Computed values

hydroxylated (101) face of α-cristobalite SiO2 with 4.9 OH nm⁻² present as single silanols, band of the Si-O stretch of OH bonded to Si (mixed with the motion of the slab's own bonds; the higher in wavenumber of 2 such; 2 modes per cell) at the reacting site after the step O-H* + Mo(NtBu)2(NMe2)2 → O-Mo(NtBu)2(NMe2)* + HNMe2, 1.6 nm² supercell / r2SCAN+rVV10 (remark: such values missed their lab check in r2SCAN+rVV10; the product may have lower forms) / harmonic frequency ω of the band's lowest-frequency mode: 952 cm-1 / ν̃_harm of the band's highest-wavenumber component: 963 cm-1